Calculated properties

According to SCAN, Sr4PSbICl [#10] (remark: doubtful: it includes the strain energy of another functional's geometry) has an energy relative to the composition-weighted average of Sr4PSbI2 and Sr4PSbCl2 in their P2/m forms of 33.92 meV atom⁻¹.